{"formula": "Ru(0001) (clean) vs. a-SiO₂ (4.1 OH nm⁻²)", "case": "initial uptake of (1-ethyl-1,4-cyclohexadiene)(ethylbenzene)ruthenium after the inhibitor trimethoxy(propyl)silane (100 Pa; a full layer wherever it stays), precursor at 10 Pa", "xc": "transition-state theory on r2SCAN+rVV10 (no better than guessing on published processes)", "remark": "this method missed its lab check on sticking probabilities; first steps on ideal surfaces, not a film's selectivity; one patch of a glass that a learned potential made; the limits are for a further step that takes 1 s or no time; the reference surface relaxed to a lower form; the slab has a lower form; this approach missed its lab check on selectivity; uptake on Ru(0001) is rough; uptake on SiO2 is rough", "lower limit of log10 of the uptake-rate ratio Ru(0001)/SiO₂ at 150 °C": -26.4, "lower limit of log10 of the uptake-rate ratio Ru(0001)/SiO₂ at 250 °C": -22.0, "lower limit of log10 of the uptake-rate ratio Ru(0001)/SiO₂ at 350 °C": -19.5, "upper limit of log10(R_Ru(0001)/R_SiO₂) for uptake at 150 °C": -22.1, "upper limit of log10(R_Ru(0001)/R_SiO₂) for uptake at 250 °C": -14.8, "upper limit of log10(R_Ru(0001)/R_SiO₂) for uptake at 350 °C": -10.8}
{"formula": "gas-phase reaction GeBr3 → GeBr2 + Br", "xc": "CCSD(T)//PBE0-D3(BJ)", "bond dissociation enthalpy at 298 K [kJ mol⁻¹]": 132.0}
{"formula": "gaseous ClO3F", "case": "name: fluorotrioxochlorine", "xc": "ωB97M-V without VV10//ωB97X-D3(BJ)", "remark": "not checked against measurements", "mean static electronic polarisability [Å³]": 4.58}
{"formula": "a free-standing (111) film of 5 cation layers cut from monoclinic (P21/c) HfO2", "case": "with 1 H2O taken up on each face per 49 Å² cell", "xc": "one-shot HSE06 on r2SCAN+rVV10 orbitals and geometries", "remark": "not checked against measurements; sensitive to the arrangement of H", "ionization energy shift with respect to the bare film (referenced to the bulk band edge, average of both faces) [eV]": -0.24}
{"formula": "interstitial-type H defect near the boundary of non-crystalline HfO₂ on non-crystalline SiO₂", "case": "0.5 Å into the amorphous SiO2 from interface 2, bonded to 1 O at charge +1, bonded to 1 Si at charge -1", "xc": "hybrid DFT (HSE06)", "remark": "one site in one model", "net spin magnetic moment in charge state +1 [μ_B]": 0.00, "d_min of the H atom (bond to O, q = +1) [angstrom]": 0.983, "q_IAO(H), charge state +1 [e]": 0.40}
{"formula": "gaseous GaH2(NEtMe)", "case": "name: (ethylmethylamido)dihydridogallium", "xc": "ωB97M-V//ωB97X-D3(BJ)", "remark": "not checked against measurements; the ion is at best metastable", "adiabatic electron affinity [eV]": -0.03, "negative-ion vertical detachment energy [eV]": 0.75}
{"formula": "amorphous InGaZnO4", "case": "O atom (bonded to 3 Ga; 2.65 Å from the defect) at interstitial H (charge -1; as H on metal; nearest metals In at 1.9 Å, In at 2.2 Å, Ga at 2.6 Å, Ga at 2.6 Å and Zn at 2.8 Å)", "xc": "HSE06 on r2SCAN geometries", "remark": "such values missed their lab check; a learned potential made the glass; usually not the lowest form at this charge", "¹⁷O quadrupolar coupling constant C_Q [MHz]": 6.13}
{"formula": "a-GaZnO (Ga:Zn = 5:1)", "case": "Ga atom (bonded to 4 O; 3.48 Å from the defect) at interstitial H (charge -1; as H on metal; nearest metals Ga at 1.6 Å, Ga at 2.4 Å, Ga at 2.9 Å, Ga at 3.0 Å and Zn at 3.1 Å)", "xc": "DFT (r2SCAN)", "remark": "such values missed their lab check; a learned potential made the glass; usually not the lowest form at this charge", "quadrupole interaction constant C_Q of the ⁷¹Ga nucleus [MHz]": 14.5, "quadrupolar asymmetry parameter ηQ": 0.25}
{"formula": "Si₃N₄/Al₀.₂₅Ga₀.₇₅N (polar faces)", "case": "N atom (bonded to 1 Si at 1.75 Å and 3 Ga at 1.93 to 2.02 Å; 0.8 Å into the Al0.25Ga0.75N from the interface at the N face (000-1) of Al0.25Ga0.75N) in a stack", "xc": "r2SCAN ΔSCF on HSE06 geometries", "remark": "atoms' shifts narrowly missed their lab check; one small model of the interface", "ΔBE(N 1s) vs. the Al₀.₂₅Ga₀.₇₅N interior mean [eV]": 0.60}
{"formula": "bare TiN(100)", "case": "surface Ti atom (bonded to H and 5 N; 0.1 Å above the adsorbate-free surface's top heavy atom) beside adsorbed atomic H, coverage 0.86 per nm²", "xc": "r2SCAN ΔSCF on r2SCAN+rVV10 geometries", "remark": "its lab check passed, but had no case like this; its calibration, in a metal, may not carry over", "titanium 2p3/2 electron binding energy below the Fermi level after calibration against a single experimental peak [eV]": 455.01}
{"formula": "surface reaction NHNH_ads → NHN_ads + H_ads on single-crystal Rh(111)", "xc": "rev-vdW-DF2", "remark": "not checked against measurements", "reaction energy at infinite separation of the adsorbed species [eV]": -0.17}
{"formula": "adsorbate-free Mo (110) facet", "case": "reacted SiHCl3 (split into SiH (on Mo) and 3 × Cl (on Mo)), coverage 0.89 per nm²", "xc": "r2SCAN on r2SCAN+rVV10 geometries", "remark": "other products may be lower", "Φ_(surface+adsorbate) [eV]": 4.44}